Crystal & Symmetry & Case & Theory & Remark & Result \\
\hline
Ga$_{3}$AlN$_{3}$P & Pm & - & revPBE0 & - & calculated widest gap near the Fermi level 1.512 eV; calculated gap between filled and empty levels 1.512 eV \\
Ca$_{2}$RhZn$_{3}$ & R$\bar{3}$m & - & WC & - & density of states within about 0.4 eV of the Fermi level 0.597 states/eV per atom \\
Ge$_{4}$SeTe$_{3}$ & Pm & - & rVV10 & - & volume 28.4 Å³/atom \\
YZr$_{2}$Zn(110) slab & P4mm & 7.0 Å thick layer & r2SCAN meta-GGA & - & surface energy 1.30 J/m2 \\
CaLaSe2 & I41/amd & S substituting for Se, 1 in 16 & optB88-vdW & doubtful: it includes the strain energy of another functional's geometry & substitution energy -0.53 eV \\
LaRhPdSbAs & - & (100)-oriented film, approximately 9 Å thick, indexed in the unit cell of the ordered structure & HSE06 hybrid DFT & - & work function 4.22 eV \\
Ag2S3 & Fdd2 & (010) surface, 12.3 Å film & HSE06 hybrid DFT & - & calculated band gap 2.40 eV \\
Ag$_{3}$Br$_{3}$Cl$_{2}$ & Cm & - & TM & - & density of states within about 0.4 eV of the Fermi level 0.443 states/eV per atom \\